Computed values

crystal	symmetry	theory	hyperbolic window width [eV]	interband ε2 averaged over 800–2500 nm
orthorhombic SrAuGe (strontium gold germanide)	Pmmm	r²SCAN	0.34	16
tetragonal Hf₂PdZn intermetallic	P4/mmm	r²SCAN	0.00	34
orthorhombic Ca₄PtZn₃ intermetallic	Pmm2	r²SCAN	0.00	31
orthorhombic TiMoB₄ (titanium molybdenum boride)	Immm	r²SCAN	0.00	49